Simulation summary

## Pb3Sn2S4Se in Cm, #8, neutral Sn-on-Pb antisite defect (Sn_Pb) (site 3 of 3), 30-atom cell
PBE results
calculated gap between filled and empty levels: 0.192 eV
calculated widest gap near the Fermi level: 0.218 eV